Computed values

compound; space group; system; theory; result
BaMg₃S₄; No. 194; -; DFT (r2SCAN); hole effective mass mh* harmonically averaged over directions 0.503 m_e
AsCuGa₂S₂; No. 119; +2% uniaxial strain along [100]; PET-MAD-S 1.6+D3(BJ) (machine-learned potential); V/N 19.9 Å3/atom